Simulation summary

cubic SnZnTi6 [Pm-3, No. 200] by DFT-HSE06 → ΔEf -0.2 eV per atom
orthorhombic GaV5 [Cmmm, No. 65] by DFT-HSE06 → ΔEf -0.2 eV per atom
orthorhombic WZr2N3 [Immm, No. 71] by DFT-r2SCAN → ΔEf -1.3 eV per atom
rhombohedral BiMgCaBr [R-3m, No. 166] by PBEsol+D3 (remark: doubtful: it relaxed to a cell whose proportions differ from the given one's by over 8%) → ΔEf -1.3 eV per atom